Simulation summary

crystal  theory  calculated E_g [eV]
sulvanite-type Cu3TaTe4  r2SCAN  1.32